Calculated properties

We ran HSE06 hybrid DFT on the zinc-hydrogen pair (Zn_{Al}–H_{i}) in aluminum nitride AlN (charge +1, spin 1/2, about Cs symmetry, nucleus: N with 3 Al at 1.86 to 1.90 Å and 1 Zn at 1.89 Å, 3.35 Å from the atom with the most spin, mean of 2 alike) and found that its ¹⁴N isotropic hyperfine coupling constant is 2.69 MHz, its nitrogen-14 anisotropic hyperfine parameter (A∥ − a)/2 is 5.86 MHz, its quadrupolar coupling constant CQ for nitrogen-14 is 1.48 MHz, its EFG asymmetry parameter η is 0.17, its atomic spin population (Voronoi partitioning) is 0.111 electrons and its net s-electron spin within the atom's projector augmented-wave sphere is 0.003 electrons.